Simulation summary

Task: estimate the r²SCAN+rVV10 result for Ga2B4N5As (space group No. 156).
Answer: volume 10.5 Å³/atom

Q: What does mBEEF give for scandium gallium nitride (Sc5Ga3N8) (space group No. 21)?
A: The directional harmonic mean hole mass ⟨1/mh*⟩⁻¹ is 0.490 m_0.

Task: estimate the r²SCAN result for Al4PAs3 (space group No. 38).
Answer: directional harmonic mean hole mass ⟨1/mh*⟩⁻¹ 0.287 m_0

Task: estimate the HSE06 result for tantalum selenide (Ta5Se4) (space group No. 87).
Answer: calculated VBM–CBM gap 0.00 eV